Simulation summary

compound  method  remark  log10(k1/s⁻¹), forward step, T = 200 °C  log10(k1/s⁻¹), forward step, T = 300 °C  log10(k1/s⁻¹), forward step, T = 400 °C
AlFI3(a) → AlI3(a) + F(a) on IrAl(110)-Al/Ir  harmonic transition-state theory on rev-vdW-DF2  this method missed its lab check on barriers; a bond is so stretched that an adsorbate may be little more than its pieces; the barrier may be far too high, as the path may not begin at the reactant's lowest pose; only an estimate, as no saddle converged  -6.0  -2.7  -0.5